Computed values

Cl⁻ formation from gaseous ReOCl3 by electron-induced ion-pair dissociation, leaving ReOCl2⁺ / B2GP-PLYP-D3(BJ)//ωB97X-D3(BJ) (remark: not checked against measurements; a ground state's spin is unsure) / reaction threshold energy from thermochemistry at 0 K 8.71 eV
tetragonal titanium aluminide [P4/mmm, tetragonal], free-standing (001) slab, 1.83 nm thick,, indices of the four-atom cell, 9 atomic layers, both faces Al-terminated, 300 K, current along [1-10] / RPBE on rescaled r2SCAN geometries (remark: not checked against measurements) / width-normalized ballistic conductance 15.6 G₀/nm / G_ballistic/A 0.654 ×10¹⁵ S/m² / area-normalized ballistic conductance relative to bulk 0.777 / ratio of electrical conductivity to that of the bulk for a common constant relaxation time 0.688
copper interstitial in amorphous LaAlO3, q = +1 e, averaged over the simulation cells / HSE06 on r2SCAN geometries (remark: not checked against measurements; a learned potential made the glass) / Em for migration 10 Å away from the lowest-energy site 1.74 eV
organosilica glass (SiCOH) with Si:CH3 = 3:2 (model composition Si27C18O45H54), reaction Si-CH3 + HF → Si-F + CH4 of one molecule with one Si-CH3 bond, one bond selected for low ETS, r = 1.83 Å, θ(Si–C–X) = 109°/110°/113°, nearest neighbors of attacked Si: 3 O and 1 C, of leaving C: 3 H and 1 Si / r2SCAN+rVV10 (remark: not checked against measurements; the glass is a bond-switching model) / relative energy ΔE of the reactant complex (free gas + empty glass = 0) -0.43 eV
bare TiN(100) surface, reaction Ru(chd)(CO)3 → C9H7O3Ru* + H* (by C-H scission, on the surface's metal atoms; Ru(chd)(CO)3 = tricarbonyl(1,3-cyclohexadiene)ruthenium) at a full inhibitor layer of bis(dimethylamino)dimethylsilane (bound by SiMe2(NMe2)2 → SiC4H12N* + C2H6N*; 1.1 per nm²), less one molecule per cell,, 1.78 nm² periodic slab, gas held at 10 Pa / transition-state theory on r2SCAN+rVV10 (remark: not checked against measurements; no saddle was found; the products lie above the transition state; with estimated vibrations) / log10 of the reaction probability per surface collision at 250 °C -1.9
the gas-phase reaction TeMe(tBu) → TeMe + tBu / ωB97M(2)//PBE0-D3(BJ) (remark: spin-orbit coupling is treated only roughly) / bond strength as the dissociation enthalpy at T = 298 K 207.2 kJ/mol
gas-phase silylation reaction MoO2Cl2 + Si2Cl6 → MoO2(SiCl3)Cl + SiCl4 / transition-state theory with Eckart tunneling on r2SCAN-D4//ωB97X-D3(BJ) (remark: not checked against measurements) / base-10 logarithm of the limiting high-pressure rate constant k∞ in cm³ molecule⁻¹ s⁻¹ at 100 °C -48.0 / base-10 logarithm of the limiting high-pressure rate constant k∞ in cm³ molecule⁻¹ s⁻¹ at 200 °C -41.2 / base-10 logarithm of the limiting high-pressure rate constant k∞ in cm³ molecule⁻¹ s⁻¹ at 300 °C -36.7 / base-10 logarithm of the limiting high-pressure rate constant k∞ in cm³ molecule⁻¹ s⁻¹ at 400 °C -33.6
amorphous mixed oxide of indium, gallium and zinc in the atomic proportions 2:3:1, O atom (bonded to 1 In, 1 Ga and 1 Zn; 3.37 Å from the defect) at interstitial H (charge -1; as H on metal; nearest metals In at 1.8 Å, In at 2.1 Å, Ga at 2.9 Å, In at 3.0 Å and Ga at 3.4 Å) / DFT (r2SCAN) (remark: not checked against measurements; a learned potential made the glass; usually not the lowest form at this charge; without the cell's charged background, about 0.2 eV higher per unit of positive charge; with the core hole its sign may differ) / initial-state contribution to the O 1s binding energy shift from the average over O atoms in the defect-free film -0.47 eV / change in the atom's initial-state O 1s binding energy on introducing the defect -0.01 eV
heavily antimony-doped 4H-SiC (P6_3mc) with 1.56% carbon-site substitution (7.6×10²⁰ cm⁻³), periodically repeated neutral dopants, h site coordinated by 4 Si, r2SCAN lattice constants of the pristine host, site symmetry 3m, no SOC / DFT (r2SCAN) (remark: the same calculation in HSE06 missed its lab check; another form is close in energy, and other methods may prefer it) / cc component of the optical mass tensor for undoped host bands rigidly filled to the same electron density 0.556 m₀ / in-plane (⊥ c) electron optical mass for the rigid-band host at equal carrier concentration 0.375 m₀
tetragonal tungsten disilicide [I4/mmm, tetragonal], free-standing [110] NW (diameter 1.65 nm), 72 atoms per unit cell, composition W24Si48 / DFT (r2SCAN) (remark: magnetic here, unlike the bulk, perhaps spuriously; functionals differ widely on its moments; its moments gain little, and may vanish with more k-points) / max. site magnetic moment 0.28 μB / lowest site magnetic moment (largest moment taken as positive) -0.01 μB / net total of the atom-resolved magnetic moments (72-atom cell) 1.20 μB
pair of neutral Tc and In atoms in vacuum, lowest electronic state found, relative to the separated-atom limit / scalar-relativistic ωB97M-V (remark: not checked against measurements) / interatomic potential at 0.35 Å 8337.0 eV / interatomic potential at 0.4 Å 5714.0 eV / interatomic potential at 0.45 Å 4086.5 eV / interatomic potential at 0.5 Å 3027.6 eV / interatomic potential at 0.6 Å 1735.7 eV / interatomic potential at 0.7 Å 1005.5 eV
amorphous mixed oxide of indium, gallium and zinc in the atomic proportions 1:1:2, In atom (bonded to 6 O at 2.09 to 2.26 Å), pristine, quenched model 2 / LAK on r2SCAN geometries (remark: such values missed their lab check, which had only other elements; a learned potential made the glass; the sign means little, as η is near 1) / ¹¹⁵In quadrupolar coupling constant C_Q -215 MHz
dissociation of adsorbed CH3CCH into adsorbed CH3CC and adsorbed H on the Ru/Si-terminated (110) surface of CsCl-type RuSi / rev-vdW-DF2 / dTS(C-H), breaking bond 1.57 angstrom / rigid-slab imaginary frequency at the first-order saddle point, given as a positive number 825 cm-1 / net Bader charge of the adsorbate at the transition state -0.91 e / ZPE correction to the forward barrier -0.16 eV
amorphous mixed oxide of indium, gallium and zinc in the atomic proportions 5:1:6, H atom (neighbours Zn at 1.78 Å (which has 4 O), Zn at 1.91 Å (4 O), In at 2.09 Å (5 O), Zn at 2.15 Å (5 O); nearest O at 2.14 and 2.27 Å) with the most spin in its sphere at interstitial H (charge 0; as H on metal; nearest metals Zn at 1.8 Å, Zn at 1.9 Å, In at 2.1 Å, Zn at 2.1 Å and In at 3.2 Å) / LAK on r2SCAN geometries (remark: a learned potential made the glass; the structure isn't a minimum in HSE06; this form is never the stable one in HSE06) / atomic s spin population ρs in the PAW sphere 0.173 electrons
gas-phase reaction Hf(CH3O)(MeCp)2(CH3) + Si(NH2)4 → Hf(NHSi(NH2)3)(MeCp)2(CH3) + CH3OH, second reactant: a molecular model of an amino group; surface modeled: silicon nitride / ωB97X-D3(BJ) / entropy of reaction at 298 K and 1 bar -16.4 J/(mol K) / ZPE contribution to the enthalpy of reaction -0.1 kJ/mol
gas-phase dissociative electron attachment e⁻ + SiCpMe2 → SiMe2⁻ + Cp / r2SCAN-D4//ωB97X-D3(BJ) (remark: not checked against measurements) / reaction threshold energy from thermochemistry at 0 K 1.51 eV